DFT-PBEsol predicts that a (100)-oriented slab of PdSc3O (thickness: approx. 9 Å, indexing: ordered cell) has a DOS within ~0.2 eV of E_F of 0.945 states/eV per atom.
DFT-r2SCAN predicts that the (10-10) face of PtCo2Fe3 (space group P-3m1, No. 164) (3.5-Å-thick slab) has a DOS within ~0.2 eV of E_F of 0.541 states/eV per atom and a spin polarization near E_F of -41.00 %.
DFT-HSE06 predicts that the (001) face of ZrSc2Mg2 (space group I4/mmm, No. 139) (11.0-Å-thick slab) has a DOS within ~0.2 eV of E_F of 0.667 states/eV per atom.
DFT-HSE06 predicts that the (001) face of RhNb (space group Pmma, No. 51) (14.4-Å-thick slab) has a DOS within ~0.2 eV of E_F of 0.750 states/eV per atom.
DFT-PBEsol predicts that the (11-20) face of Cu6NiCo (space group P3m1, No. 156) (6.2-Å-thick slab) has a DOS within ~0.2 eV of E_F of 0.687 states/eV per atom, a spin polarization near E_F of -47.30 % and a highest spin magnetic moment among all atomic sites of 1.834 μB.
DFT-r2SCAN predicts that the (10-11) face of Fe6MnGe6 (space group P6/mmm, No. 191) (11.3-Å-thick slab) has a DOS within ~0.2 eV of E_F of 0.469 states/eV per atom, a spin polarization near E_F of -23.36 % and a highest spin magnetic moment among all atomic sites of 4.039 μB.
MGGAC gives the (001) face of Ni6Pt5V (space group Immm, No. 71) (5.6-Å-thick slab) (remark: doubtful) a DOS within ~0.2 eV of E_F of 0.893 states/eV per atom, a spin polarization near E_F of -54.73 % and a highest spin magnetic moment among all atomic sites of 1.173 μB.
DFT-PBEsol gives the (100) face of rutile-type CrO2 (8.8-Å-thick slab) a DOS within ~0.2 eV of E_F of 0.376 states/eV per atom, a spin polarization near E_F of 99.92 % and a highest spin magnetic moment among all atomic sites of 2.134 μB.
optB88-vdW predicts that the (100) surface of YRu2CP (space group Cmcm) (3.7 Å film) has a DOS within ~0.2 eV of E_F of 0.502 states/eV per atom.
DFT-HSE06 predicts that the (110) face of ZnLa8 (space group I4/mmm, No. 139) (7.5-Å-thick slab) has a DOS within ~0.2 eV of E_F of 1.004 states/eV per atom.
DFT-r2SCAN predicts that the (10-10) face of CuNiSr2 (space group P6_3/mmc, No. 194) (3.6-Å-thick slab) has a DOS within ~0.2 eV of E_F of 0.643 states/eV per atom.
DFT-PBEsol predicts that a (100) film of FeCo4Ge (about 15 Å thick (on the ordered crystal's own axes)) has a DOS within ~0.2 eV of E_F of 1.142 states/eV per atom, a spin polarization near E_F of -56.47 % and a highest spin magnetic moment among all atomic sites of 2.425 μB.
DFT-r2SCAN predicts that the (100) face of Ni6Fe (space group I4/mmm, No. 139) (6.1-Å-thick slab) has a DOS within ~0.2 eV of E_F of 0.872 states/eV per atom, a spin polarization near E_F of -65.16 % and a highest spin magnetic moment among all atomic sites of 3.191 μB.
DFT-r2SCAN predicts that the (11-20) face of CrNb2ZrC4 (space group R3m, No. 160) (4.7-Å-thick slab) has a DOS within ~0.2 eV of E_F of 0.326 states/eV per atom, a spin polarization near E_F of 25.66 % and a highest spin magnetic moment among all atomic sites of 2.183 μB.
vdW-DF3-opt2 predicts that Pd6Cu2Ge (space group P-62m) has a DOS within ~0.2 eV of E_F of 0.476 states/eV per atom.
SCAN+rVV10 gives the (100) face of Sn4Rh3 (space group C2/m, No. 12) (12.5-Å-thick slab) a DOS within ~0.2 eV of E_F of 0.448 states/eV per atom.
DFT-HSE06 gives the (001) surface of Au2Cu (space group I4/mmm) (5.5 Å film) a DOS within ~0.2 eV of E_F of 0.250 states/eV per atom.
BEEF-vdW predicts that the (10-10) face of Zn3AuMg4 (space group R-3m, No. 166) (5.3-Å-thick slab) has a DOS within ~0.2 eV of E_F of 0.433 states/eV per atom.
DFT-PBEsol gives CaIrCoSi2 (space group I-4m2) a DOS within ~0.2 eV of E_F of 0.343 states/eV per atom, a G_VRH of 88.25 GPa, a VRH Young's modulus of 218.4 GPa, a single-crystal elastic constant C11 of 257.4 GPa, a single-crystal elastic constant C12 of 101.3 GPa and a single-crystal elastic constant C13 of 79.54 GPa.
DFT-PBEsol predicts that Rh2Ru (space group P-3m1, No. 164) has a DOS within ~0.2 eV of E_F of 1.067 states/eV per atom and a ⟨v_F⟩ of 5.461 10⁵ m/s.
DFT (LDA) predicts that the (11-20) face of Hf2CSn (space group R3m, No. 160) (4.9-Å-thick slab) has a DOS within ~0.2 eV of E_F of 0.711 states/eV per atom.
DFT-PBEsol predicts that the (001) face of Co3Si (space group Cmcm, No. 63) (3.6-Å-thick slab) has a DOS within ~0.2 eV of E_F of 1.425 states/eV per atom, a spin polarization near E_F of -54.75 % and a highest spin magnetic moment among all atomic sites of 1.694 μB.
r²SCAN+rVV10 predicts that the (100) face of NiPd2VGe2 (space group P2_1/m, No. 11) (6.2-Å-thick slab) has a DOS within ~0.2 eV of E_F of 0.716 states/eV per atom.
r²SCAN+SOC gives ordered W0.625Mo0.375 (space group P4/mmm, No. 123) (remark: doubtful) a DOS within ~0.2 eV of E_F of 0.414 states/eV per atom.
r²SCAN+SOC predicts that the (10-10) face of Al3PtNb2 (space group P6_3/mmc, No. 194) (4.5-Å-thick slab) has a DOS within ~0.2 eV of E_F of 0.930 states/eV per atom.
MVS predicts that the (0001) face of In4Rh3 (space group R-3m, No. 166) (7.2-Å-thick slab) has a DOS within ~0.2 eV of E_F of 0.553 states/eV per atom.
optPBE-vdW gives the (110) surface of La5Au (space group P4/mmm) (10.5 Å film) a DOS within ~0.2 eV of E_F of 1.539 states/eV per atom.
DFT-HSE06 gives the (100) face of SnAuPd4 (space group C2/m, No. 12) (16.7-Å-thick slab) a DOS within ~0.2 eV of E_F of 0.333 states/eV per atom.
DFT-PBEsol gives the (110) face of Mo2Ta3 (space group I4/mmm, No. 139) (4.5-Å-thick slab) (remark: doubtful) a DOS within ~0.2 eV of E_F of 1.194 states/eV per atom.
DFT-PBEsol gives the (001) face of Sn4Ir4In2Ca (space group I-42m, No. 121) (9.6-Å-thick slab) (remark: doubtful) a DOS within ~0.2 eV of E_F of 0.538 states/eV per atom.
DFT-HSE06 predicts that the (001) surface of RuRh4 (space group I4/m) (5.7 Å film) has a DOS within ~0.2 eV of E_F of 0.948 states/eV per atom.
DFT-r2SCAN predicts that a (11-20)-oriented slab of YLaO2 (thickness: approx. 13 Å, indexing: ordered cell, substitution: Sc for outermost La) has a DOS within ~0.2 eV of E_F of 0.322 states/eV per atom.